With DFT (LDA), we obtain for CsRbNaYCl6 (space group F-43m) (-0.8% biaxial strain in the (001) plane) (remark: doubtful) a directional harmonic mean hole mass ⟨1/m_h*⟩⁻¹ of 1.642 m_0. Calculations on K2PdF3Cl (space group Amm2, #38) with DFT-r2SCAN (remark: doubtful) yield a directional harmonic mean hole mass ⟨1/m_h*⟩⁻¹ of 1.712 m_0. With DFT-PBEsol, we obtain for NaLiPb2Cl6 (space group R3, #146) a directional harmonic mean hole mass ⟨1/m_h*⟩⁻¹ of 2.016 m_0, a modulus of rigidity (Hill average) of 7.95 GPa, a Young's modulus (Voigt–Reuss–Hill average) of 21.21 GPa, an elastic modulus C11 of 33.61 GPa and an elastic modulus C12 of 20.56 GPa. Calculations on Cs2HgSe2 (space group C2/m, #12) ((001)-plane biaxial strain: +2.4%) with DFT-PBEsol (remark: doubtful) yield a directional harmonic mean hole mass ⟨1/m_h*⟩⁻¹ of 1.010 m_0. Calculations on orthorhombic beryllium silicon nitride ((001)-plane biaxial strain: +0.75%) with DFT-r2SCAN yield a directional harmonic mean hole mass ⟨1/m_h*⟩⁻¹ of 0.742 m_0, a strain energy of 1.579 meV atom⁻¹ and a mean biaxial stress (tension positive) of 4.390 GPa. Calculations on cubic BZO ((110)-plane biaxial strain: -1%) with DFT-HSE06 (remark: doubtful) yield a directional harmonic mean hole mass ⟨1/m_h*⟩⁻¹ of 1.193 m_0. With DFT-PBEsol, we obtain for Cs6TeSO8F2 (space group F-43m, #216) ((111)-plane biaxial strain: +1.5%) (remark: doubtful) a directional harmonic mean hole mass ⟨1/m_h*⟩⁻¹ of 3.725 m_0. With r²SCAN+D3(BJ), we obtain for C16H2Br2F10N4 (space group P-1, #2) (under 6 GPa) a directional harmonic mean hole mass ⟨1/m_h*⟩⁻¹ of 2.788 m_0. With DFT-r2SCAN, we obtain for Na6SnS4 (space group P63mc, #186) (remark: doubtful) a directional harmonic mean hole mass ⟨1/m_h*⟩⁻¹ of 1.525 m_0. With rev-vdW-DF2, we obtain for S (space group P21/c) (remark: doubtful) a directional harmonic mean hole mass ⟨1/m_h*⟩⁻¹ of 1.547 m_0. Calculations on Cd2Zn2S3Se (space group P3m1, #156) with DFT (LDA) yield a directional harmonic mean hole mass ⟨1/m_h*⟩⁻¹ of 0.281 m_0. With TASK, we obtain for LiHfRhGe (space group F-43m, #216) a directional harmonic mean hole mass ⟨1/m_h*⟩⁻¹ of 0.481 m_0. With r²SCAN+D3(BJ), we obtain for C6H4Br2S (space group P21/c) a directional harmonic mean hole mass ⟨1/m_h*⟩⁻¹ of 2.412 m_0. Calculations on BeCd5Te6 (space group P3m1, #156) ((11-20)-plane biaxial strain: -2.4%) with DFT-r2SCAN yield a directional harmonic mean hole mass ⟨1/m_h*⟩⁻¹ of 0.310 m_0, a strain energy of 7.985 meV atom⁻¹ and a mean biaxial stress (tension positive) of -1.481 GPa. With DFT-PBEsol, we obtain for Cs2SeI6 (space group Fm-3m, #225) (remark: doubtful) a directional harmonic mean hole mass ⟨1/m_h*⟩⁻¹ of 0.716 m_0. Calculations on 3R beta-CuCNS (+1.6% [11-20] uniaxial strain, lateral dimensions fixed) with GLLB-SC yield a directional harmonic mean hole mass ⟨1/m_h*⟩⁻¹ of 0.735 m_0. With DFT-PBEsol, we obtain for Pb4Sn2STe5 (space group P3m1, #156) (remark: doubtful: the gap is so narrow that the bands may be inverted) a directional harmonic mean hole mass ⟨1/m_h*⟩⁻¹ of 0.075 m_0. Calculations on SnZnSSe (space group P63mc, #186) with SCAN yield a directional harmonic mean hole mass ⟨1/m_h*⟩⁻¹ of 0.540 m_0. Calculations on SnSiGeO6 (space group P1, #1) ((010)-plane biaxial strain: +0.8%) with WC (remark: doubtful) yield a directional harmonic mean hole mass ⟨1/m_h*⟩⁻¹ of 3.965 m_0. With DFT-HSE06, we obtain for ScInBr6 (space group Fm-3m) (remark: doubtful) a directional harmonic mean hole mass ⟨1/m_h*⟩⁻¹ of 1.105 m_0. With r²SCAN+rVV10+SOC, we obtain for ScInS2 (space group P63/mmc) (-0.5% biaxial strain in the (10-10) plane) a directional harmonic mean hole mass ⟨1/m_h*⟩⁻¹ of 0.281 m_0, a strain energy of 0.413 meV atom⁻¹ and a mean biaxial stress (tension positive) of -0.603 GPa. Calculations on BaMg2P2O8 (space group P-3, #147) ((0001)-plane biaxial strain: -1%) with DFT-HSE06 (remark: doubtful) yield a directional harmonic mean hole mass ⟨1/m_h*⟩⁻¹ of 5.704 m_0. Calculations on Cs2K4I5Br (space group Amm2, #38) (strained +3.6% in shear between [001] and [010]) with DFT-r2SCAN yield a directional harmonic mean hole mass ⟨1/m_h*⟩⁻¹ of 1.263 m_0, a strain energy of 0.538 meV atom⁻¹ and a stress in shear of 0.102 GPa. Calculations on CaZrN2O8 (space group P-3) with DFT (LDA) (remark: doubtful) yield a directional harmonic mean hole mass ⟨1/m_h*⟩⁻¹ of 1.611 m_0. Calculations on Mg2ZrTiO6 (space group P4/mmm, #123) with DFT-HSE06 (remark: doubtful) yield a directional harmonic mean hole mass ⟨1/m_h*⟩⁻¹ of 1.556 m_0. With AM05, we obtain for Cd5ZnS3Se3 (space group P3m1, #156) (under biaxial strain of -2.25% in the (10-10) plane, other dimensions fixed) a directional harmonic mean hole mass ⟨1/m_h*⟩⁻¹ of 0.285 m_0. Calculations on AgIn4AlSe8 (space group P-42m) with DFT-r2SCAN (remark: doubtful) yield a directional harmonic mean hole mass ⟨1/m_h*⟩⁻¹ of 1.033 m_0. With DFT-PBEsol, we obtain for Pb4SnSe2Te3 (space group Imm2, #44) (under biaxial strain of +4.5% in the (010) plane, other dimensions fixed) a directional harmonic mean hole mass ⟨1/m_h*⟩⁻¹ of 0.161 m_0, a strain energy of 38.02 meV atom⁻¹ and a mean biaxial stress (tension positive) of 3.441 GPa. With DFT-r2SCAN, we obtain for C4H5N3O2 (space group P1, #1) (+1% uniaxial strain parallel to [010]) a directional harmonic mean hole mass ⟨1/m_h*⟩⁻¹ of 1.649 m_0. Calculations on Mg2AgBr5 (space group Cmcm, #63) with DFT-PBEsol (remark: doubtful) yield a directional harmonic mean hole mass ⟨1/m_h*⟩⁻¹ of 1.386 m_0. Calculations on NaHCl2 (space group Pnnm, #58) (+4.5% [010] uniaxial strain, lateral dimensions fixed) with DFT (LDA) (remark: doubtful) yield a directional harmonic mean hole mass ⟨1/m_h*⟩⁻¹ of 1.451 m_0. With DFT-PBEsol, we obtain for Bi3NbO7 (space group C2221) (+1.6% biaxial strain in the (010) plane) a directional harmonic mean hole mass ⟨1/m_h*⟩⁻¹ of 1.465 m_0, a strain energy of 4.506 meV atom⁻¹ and a mean biaxial stress (tension positive) of 3.263 GPa.